crystal, case, theory, remark, result
clean C54-TiSi₂(001) slab, "surface Ti atom (bonded to H and 8 Si; level with the adsorbate-free surface's top heavy atom) beside intact adsorbed trisilylamine, coverage 0.64 per nm²", RPBE ΔSCF on r2SCAN+rVV10 geometries, "its lab check passed, but had no case like this; the thin slab distorts; the surface is metastable, as it has a lower form; at best metastable, as a reacted form is lower; a bond of the surface opens", Ti 2p3/2 binding energy shift relative to the substrate peak 0.30 eV
bare TiN(100), "surface Ti atom (bonded to 5 N, and to O of the adsorbate; 0.1 Å below the adsorbate-free surface's top heavy atom; one of 2 alike) beside reacted hexafluoroacetylacetone (enol) (split into C5H2F5O2 (on Ti) and F (on Ti)), coverage 0.86 per nm²", r2SCAN ΔSCF on r2SCAN+rVV10 geometries, "its lab check passed, but had no case like this; other products may be lower", Ti 2p3/2 binding energy shift relative to the substrate peak 0.18 eV; initial-state term of ΔEB(Ti 2p3/2) relative to the substrate line 0.25 eV; Ti 2p3/2 core-level shift from the substrate line (final-state part only) -0.07 eV